DFT results

- YTaO4 (space group P-4m2): revPBE computed band gap 2.43 eV; vs experimental value: YTaO4 (phase not stated): optical gap 5.0 eV (luminescence excitation spectrum)
- NaZn2Al2 (space group I4/mmm): optB88-vdW computed band gap 0.00 eV